First-principles data

Calculations on Al13C2 (No. 166) with SCAN+rVV10 yield a calculated bandgap of 0.0 eV.